Computed values

1. H/GaN(0001), with the reaction site excluded from the H coverage, reaction H2O(g) + C2H5* → OH* + C2H6(g) (exchange with a surface group; the molecule's H atom bonds to the surface group's C atom, and the rest of the molecule stays on the surface) at a surface Ga atom, 0.75 ML H coverage, H on an adjacent Ga, 1.05 nm² surface cell: transition-state theory on rev-vdW-DF2//r2SCAN+rVV10 (remark: not checked against measurements) log₁₀ of the rate of crossing the barrier from the gas, per free site, in s⁻¹, at p = 1 Torr and T = 700 °C 3.8, log₁₀ of the rate of crossing the barrier from the gas, per free site, in s⁻¹, at p = 1 Torr and T = 900 °C 3.7, log₁₀ of the rate of crossing the barrier from the gas, per free site, in s⁻¹, at p = 1 Torr and T = 1100 °C 3.5, base-10 logarithm of the rate constant (s⁻¹) at 700 °C, with the adsorbed state as the initial state 8.5, base-10 logarithm of the rate constant (s⁻¹) at 900 °C, with the adsorbed state as the initial state 9.2, base-10 logarithm of the rate constant (s⁻¹) at 1100 °C, with the adsorbed state as the initial state 9.7
2. zinc-blende gallium arsenide (F-43m), substitutional S on the As site, lowest-energy structure taken separately for each charge: r2SCAN isotropic elastic dipole in charge state +1 with the Fermi level at the VBM (positive for lattice expansion) -0.8 eV
3. α-cristobalite SiO2(101) with a single-silanol density of 4.9 nm⁻², band of the Si-O stretch of O bonded to Hf and Si (mixed with the Hf-O stretch of O bonded to Hf and Si; one mode per cell) at the reacting site after the step O-HfI3* + H → O-HfI2* + HI (earlier: HfI4 binds at O-H and loses I as HI), cell area 1.6 nm²: r2SCAN+rVV10 (remark: such values missed their lab check in r2SCAN+rVV10; the product may have lower forms) band position (harmonic approximation) 1028 cm^-1, ω_harm (D in place of H) 1031 cm^-1
4. HfZrO4 (Pc), Al on Zr's site next to Ti on Hf's site, polar orthorhombic phase, Hf and Zr in alternate (001) planes, charge -2, spin 1/2, about C1 symmetry, nucleus: Ti with 6 O at 2.02 to 2.20 Å, part of the defect and with the most spin: HSE06 (remark: not checked against measurements) nuclear quadrupole coupling constant C_Q of ⁴⁷Ti 51.0 MHz, EFG asymmetry parameter η 0.21
5. 4H-silicon carbide, defect pair of a Si vacancy and antisite C on the Si sublattice, hk configuration on Si sites, total magnetic moment 3 μ_B for q = -1 and 2 μ_B for q = -2: HISS (remark: the spin is unsure; this method missed its lab check) trap level E_t − E_v (−/2−) 2.74 eV, trap depth E_c − E_t (−/2−) 0.95 eV
6. the gas-phase protolysis TaH2I3 + H2 → TaH3I2 + HI: PW6B95-D3(BJ)//ωB97X-D3(BJ) (remark: the same calculation in ωB97M-V missed its lab check on transition metals' reaction enthalpies) enthalpy of reaction at 298 K 151.4 kJ mol⁻¹
7. 1T-HfS2 (P-3m1), Ni on Hf's site: HSE06 (remark: a charge may not be stable; this method missed its lab check on levels) 300 K emission peak width (FWHM) for capture of a CBM electron by the -1 charge state 0.43 eV
8. hexagonal boron nitride, defect pair of substitutional Be on the B site and substitutional Be on the B site, at the measured lattice, charge -1, spin 1/2, about C2 symmetry, nucleus: B with 3 N at 1.41 to 1.44 Å, 1.41 Å from the atom with the most spin: PBEsol on HSE06 geometries a_iso(¹¹B) -16.7 MHz, ¹¹B anisotropic hyperfine constant b (A∥ = a + 2b) 2.60 MHz, ¹¹B nuclear quadrupole coupling eQV_zz/h 3.57 MHz, atomic spin population (Voronoi partitioning) 0.009 electrons
9. (2×1) reconstruction of clean Si(001), band of the C-B stretch of BH2 bonded to C and Si (mixed with the Si-C stretch of C bonded to B and three Si; one mode per cell) at the reacting site after the step BH3(g) → BH2* + H* (at the two atoms of one dimer (bare Si and bare C)), cell area 2.4 nm²: r2SCAN+rVV10 (remark: the product may have lower forms) average length of the stretching bonds 1.557 angstrom, bond-projected interatomic force constant in Cartesian coordinates 18.1 eV/Å², relative contribution of the named vibration to the band 62 %
10. tantalum nitride (P-62m), substitutional Co on the Ta site, most favorable crystallographically distinct site, rich conditions limited only by the pure elements or spontaneous vacancies, no other intermetallics or compounds included: r2SCAN (remark: not checked against measurements; may not be converged with the cell's size) Co impurity formation energy in the Ta-rich limit, referenced to bulk Co 2.99 eV, Co impurity formation energy in the N-rich limit, referenced to bulk Co 0.29 eV
11. intermediate of the gas-phase silylation Ta((CH3)3CN)(N(CH3)2)3 + SiHCl3 → Ta((CH3)3CN)(N(CH3)2)2(SiCl3) + HN(CH3)2, singlet electronic state, Ta still bonded to N and H newly bonded to N, no other reacting bonds present: PBE0-D3(BJ)//ωB97X-D3(BJ) (remark: not checked against measurements) 298 K enthalpy referenced to the isolated reactants -3.0 kJ mol⁻¹
12. amorphous HfO2 on amorphous Al2O3, Al atom (bonded to 3 O at 1.84 to 1.85 Å; 1.8 Å from the defect's centre; at the interface) at an O vacancy (charge 0; 0.5 Å into the amorphous HfO2 from the interface) in a stack: HSE06 ΔSCF (remark: atoms' shifts narrowly missed their lab check; one small model of the interface; the frozen core made Al's shifts 12% off in test molecules) Al 2p core-level shift relative to the same atom in the defect-free structure -1.29 eV
13. YAG (YAG), Li at an interstitial site: r2SCAN shortest Li–O bond length, q = +1 1.80 angstrom
14. monoclinic hafnium oxide (P21/c), defect pair of substitutional Lu on the Hf site and substitutional F on the O site, 3-coordinate O site, mean O–Hf bond length 2.08 Å, spin-only moments 0 μB (charge 0) and 1 μB (charge -1): HSE06 (remark: depends on the cell's size; from an extrapolated curve; such values missed their lab check) E(q = -1, R_eq of q = 0) − E(q = -1, R_eq of q = -1) 0.76 eV, Huang–Rhys factor S for relaxation in charge state -1 from the geometry of charge state 0 19
15. interstitial H in amorphous In-Zn oxide (In:Zn = 1:2), mean over samples: HSE06 (relaxed in HSE06) + transition-state theory with r2SCAN prefactors (remark: a learned potential made the glass; the activation energy is too high, to judge by measurements) log₁₀(D / cm² s⁻¹) in charge state +1 at 100 °C -17.0, log₁₀(D / cm² s⁻¹) in charge state +1 at 200 °C -13.7, log₁₀(D / cm² s⁻¹) in charge state +1 at 300 °C -11.5, log₁₀(D / cm² s⁻¹) in charge state +1 at 400 °C -9.9
16. monoclinic zirconia, defect pair of substitutional Sr on the Zr site and substitutional Nb on the Zr site, charge -2, spin 1/2, about C1 symmetry, nucleus: Zr with 7 O at 2.06 to 2.27 Å, 3.41 Å from the atom with the most spin: DD-PBE0 on HSE06 geometries (remark: hardly checked against measurements for such a metal; the isotropic part lacks core polarization) b(⁹¹Zr) (axial hf coupling, A∥ = a + 2b) -0.47 MHz
17. SiH3N(CH3)2* splitting into N(CH3)2* and SiH3* on the (111) facet of C54-TiSi2, Si-terminated, with 17.6 Ti per nm² preadsorbed, surface cell area 1.36 nm²: harmonic transition-state theory on optB88-vdW//rev-vdW-DF2 (remark: the same calculation in rev-vdW-DF2 missed its lab check on clean surfaces' barriers; the program warned about an electronic state; may be too fast, as any rise to the separated fragments isn't counted) common logarithm of the reaction probability per molecule striking the surface from the gas at 300 °C 0.0
18. inward diffusion of C at the stepped Ru(10-15) surface, 1.0 C atoms/nm², from its most stable site on the surface to that up to 2.15 Å deep: rev-vdW-DF2 (remark: this method missed its lab check; a lower route may have been missed) overall activation energy (no ZPE) 0.94 eV, ZPE correction to the activation energy -0.01 eV, rate prefactor ν at 300 °C 5.9e+12 s⁻¹
19. HBr/TiC(100) adsorption system with a bare substrate, adsorbed as the whole molecule, 0.82 per square nanometre: r2SCAN+rVV10 (remark: at best metastable, as a reacted form is lower in r2SCAN+rVV10) slab deformation energy 0.02 eV, adsorbate deformation energy 0.00 eV, interaction energy of the deformed adsorbate and surface -0.35 eV, E_ads,nl (nonlocal dispersion part of the adsorption energy) -0.16 eV, ΔZPE of adsorption 0.03 eV, top harmonic vibrational wavenumber of the adsorbate 2581 cm^-1
20. clean InP(110) slab, etch step CF3I(g) → CF3 (on 1 In) + I (on 1 P) (CF3I breaking its C-I bond), 1.47 nm² surface cell: ωB97M-V//r2SCAN+rVV10 (remark: not checked against measurements) intrinsic activation energy (relative to the adsorbed reactant) 1.22 eV, energy of the TS referenced to the separated reactants 0.64 eV, reverse barrier 1.37 eV
21. amorphous ternary oxide containing indium and gallium in a mole ratio of 1 to 2, O atom (neighbours Ga at 1.90 Å (which has 4 O), Ga at 2.02 Å (6 O), In at 2.08 Å (5 O), In at 2.49 Å (6 O)), defect-free, melt-quenched sample 6, broadened by 1 eV, energy scale aligned to the experimental peak of ZnO: r2SCAN with half a core hole (remark: not checked against measurements; a learned potential made the glass) oxygen K-edge photoabsorption cross section at peak 1 of 3 1.00 Mb, σ_abs at O K-edge peak 2 of 3 0.98 Mb, photoabsorption cross-section σ at the 3rd of 3 O K-edge peaks 1.07 Mb
22. interstitial O near the interface of SiO2 on Si0.75Ge0.25(110) strained to Si, 1.8 Å into the Si0.75Ge0.25 from interface 1, bonded to 2 Si at charge 0, bonded to 2 Si at charge -2: HSE06 (remark: one site in one model; one charge is only metastable; this method missed its lab check; includes rebonding) vertical charge transition level above the Si0.75Ge0.25 VBM (charge -1 → 0) 0.42 eV, relaxation energy after the vertical transition from charge -1 to 0 2.12 eV, ΔQ between the relaxed geometries of charge states 0 and -1 10.6 amu^½ Å
23. substitutional Ni at the Al site of the Σ5 (310)[001] symmetric tilt grain boundary in CsCl-type RhAl, one segregated atom for every 0.84 nm² of boundary: r2SCAN (remark: not checked against measurements) solute-induced change in the work of separation per solute atom in the Rice-Wang model, lowest-energy site on either fracture surface (negative = embrittling) 0.71 eV, ΔW_sep per unit area with the solute on its preferred fracture surface, at the most stable site 0.14 J/m2, solute segregation energy to the free surface of RhAl, substitutional bulk reference, most favourable site on either fracture surface (negative favours segregation) 0.35 eV
24. amorphous In-Ga-Zn oxide (In:Ga:Zn = 1:1:2), Zn atom (neighbours O at 1.91, 1.92 and 1.99 Å; nearest metal Zn at 2.74 Å; 2.15 Å from the defect) with the most spin in its sphere at an O vacancy with one H 4.3 Å away (charge 0; as H on metal; the missing O was bonded to 2 In and 2 Zn; the metals nearest to the vacant site are Zn at 1.9 Å, In at 2.1 Å, Zn at 2.2 Å, Zn at 2.6 Å and Zn at 3.2 Å): HSE06 on r2SCAN geometries (remark: not checked against measurements; a learned potential made the glass; it may ionize in a larger cell; the isotropic part lacks core polarization; this form is never the stable one in HSE06) isotropic ⁶⁷Zn hyperfine coupling constant 181 MHz, ⁶⁷Zn hyperfine principal value (smallest in magnitude) 173 MHz, ⁶⁷Zn hyperfine principal value (intermediate in magnitude) 175 MHz, ⁶⁷Zn hyperfine coupling A_zz (largest-magnitude principal value) 195 MHz
25. Al3Ir (P63/mmc), free-standing 0.79 nm diameter [10-10] nanowire, 24 atoms/cell, cell formula Al18Ir6: PBEsol on rescaled r2SCAN geometries (remark: not checked against measurements) E − E_bulk per atom at 0 K 0.888 eV atom⁻¹, excess energy normalized by the nominal surface area at 0 K 1.85 J/m2
26. adsorbate-free AlN(10-10), ordered monolayer of the carboxylic acid C13H23F3O2 (R-COOH → RCOO* + H*, R = 12,12,12-trifluorododecyl, H* on a surface anion): rev-vdW-DF2 (remark: this kind of calculation missed its lab check) coverage Γ of lowest E per molecule (tested at 2.59, 3.24 and 4.32) 3.24 molecules/nm²
27. gas-phase dissociation Co(acac)(CO) → Co(CO) + acac, acac: acetylacetonato: PBE0-D3(BJ)//ωB97X-D3(BJ) (remark: not checked against measurements) bond dissociation energy at 0 K 4.53 eV
28. a-InGaZnO (In:Ga:Zn = 5:1:3), Zn atom (neighbours O at 2.03, 2.06, 2.08 and 2.13 Å; H at 1.68 Å; nearest metal In at 2.88 Å; 1.68 Å from the defect) at interstitial H (charge -1; as H on metal; nearest metals Zn at 1.7 Å, In at 1.9 Å, In at 2.7 Å, In at 3.3 Å and Ga at 3.3 Å): HSE06 on r2SCAN geometries (remark: such values missed their lab check; a learned potential made the glass; usually not the lowest form at this charge) C_Q(⁶⁷Zn) 16.8 MHz, EFG asymmetry parameter η 0.59
29. TiSi (Pnma), Ru on Ti's site: r2SCAN (remark: not checked against measurements) Ru impurity formation energy, referenced to bulk Ru and bulk Ti 1.54 eV
30. the gas-phase dissociative electron attachment e⁻ + Fe(C2Me2)(CO)4 → Fe(C2Me2)(CO)3⁻ + CO, C2Me2: 2-butyne: PBE0-D3(BJ)//ωB97X-D3(BJ) (remark: not checked against measurements; the double hybrid and the other functionals disagree) 0 K thermochemical threshold energy -0.81 eV
31. amorphous ternary oxide containing indium and gallium in a mole ratio of 2 to 1, O atom (bonded to 4 In; 3.33 Å from the defect) at an O vacancy holding two H (charge +2; as one H on metal and a hydroxyl; the missing O was bonded to 1 In and 2 Ga; nearest metals Ga at 2.0 Å, Ga at 2.1 Å, In at 2.4 Å, In at 3.0 Å and Ga at 3.7 Å): LAK on r2SCAN geometries (remark: such values missed their lab check; a learned potential made the glass) C_Q(¹⁷O) -2.21 MHz
32. RhCl(PF3)2 adsorbed on Rh(111) with an O precoverage of 10.2 nm⁻², surface cell area 1.57 nm²: r2SCAN+rVV10//rev-vdW-DF2 (remark: the same calculation in rev-vdW-DF2 missed its lab check on clean surfaces; the slab's lower magnetic state isn't used) adsorption energy E_ads (negative = bound) -2.92 eV